First-principles data

PbSnSSe (space group R-3m) was studied in GGA-PBEsol, where its ΔH_f equals -0.50 eV per atom.
AgPd4Sn intermetallic (space group R3) was studied in r²SCAN, where its ΔH_f equals -0.28 eV per atom.
CaMgAl4 intermetallic (space group F-43m) was studied in r²SCAN, where its ΔH_f equals -0.17 eV per atom.
Within PET-OMat-S+D3(BJ) (machine-learned potential), Al2Ga3N3As2 (space group C2) is found to have a ΔH_f of -0.55 eV per atom.
Within GGA-PBEsol, strontium nickel silicide (SrNiSi2) (space group R-3m) is found to have a ΔH_f of -0.61 eV per atom.
Within GGA-PBEsol, Cd3Zn2Se2Te3 (space group Imm2) is found to have a ΔH_f of -0.45 eV per atom.
C40 TiSi2 (space group P6_222) was studied in r²SCAN-L (remark: doubtful: it includes the strain energy of another functional's geometry), where its ΔH_f equals -0.41 eV per atom. As measured, TiSi2 (Fddd) has a formation enthalpy of -42.9 kcal/mol (298 K).
strontium zinc chloride (SrZnCl4) (space group I4_1/a) was studied in SevenNet-0 (machine-learned potential), where its ΔH_f equals -1.90 eV per atom.
Within GGA-PBEsol, Zr4Cu6AlGa intermetallic (space group Fmm2) is found to have a ΔH_f of -0.28 eV per atom.
Within DFT-LDA, zinc mercury selenide (Zn5HgSe6) (space group P1) (remark: doubtful: it includes the strain energy of another functional's geometry) is found to have a ΔH_f of -0.41 eV per atom.
Within GGA-PBEsol, iron cobalt boride (FeCo3B4) (space group Cmc2_1) is found to have a ΔH_f of -0.46 eV per atom.
majindeite (Mg2Mo3O8) was studied in LAK (remark: doubtful: it includes the strain energy of another functional's geometry), where its ΔH_f equals -2.44 eV per atom.